{"formula": "rutile germanium dioxide", "case": "Si_Ge–Si_Ge center, charge 0", "xc": "r2SCAN", "remark": "such values missed their lab check", "O 1s binding energy shift relative to defect-free bulk in the initial-state approximation (single atom 3.4 Å from the defect centre) [eV]": -0.10, "O 1s binding energy shift relative to defect-free bulk in the initial-state approximation (single atom 3.5 Å from the defect centre) [eV]": -0.14, "Ge 2p binding energy shift relative to defect-free bulk in the initial-state approximation (single atom 3.9 Å from the defect centre) [eV]": 0.06, "Ge 2p binding energy shift relative to defect-free bulk in the initial-state approximation (single atom 4.7 Å from the defect centre) [eV]": 0.09}